Formula; Space group; Case; Functional; Smallest ħω of the three localized He modes in a rigid host lattice [meV]; Second-lowest of the three local vibrational mode energies of He (host atoms fixed) [meV]; Highest of the three localised-mode energies of helium (frozen host) [meV]
IrO2; P42/mnm; He trapped at a vacancy of Ir, He next to 6 O; DFT-r2SCAN; 49; 70; 76
TiAl3; I4/mmm, no. 139; He bound to the Ti vacancy, He coordinated by 12 Al; DFT-r2SCAN; 52; 55; 55